Calculated properties

w-aluminum nitride, Ca_{Al}-C_{N} complex, charge +1, spin 1/2, about Cs symmetry, nucleus: Al with 4 N at 1.85 to 1.91 Å, 1.91 Å from the atom with the most spin, mean of 2 alike by PBEsol on HSE06 geometries (remark: this charge is never the stable one; the isotropic part lacks core polarization) => isotropic ²⁷Al hyperfine coupling a -19.0 MHz, axial ²⁷Al hyperfine coupling b (A∥ = a + 2b) 0.51 MHz
alpha-aluminum oxide, point defect Ru_{i}, charge 0, spin 1, about S6 symmetry, nucleus: Al with 6 O at 1.84 to 1.98 Å, 3.69 Å from the atom with the most spin, mean of 6 alike by HSE06 (remark: the ground state is unsure; the isotropic part lacks core polarization) => isotropic ²⁷Al hyperfine coupling a 3.26 MHz, axial ²⁷Al hyperfine coupling b (A∥ = a + 2b) 0.49 MHz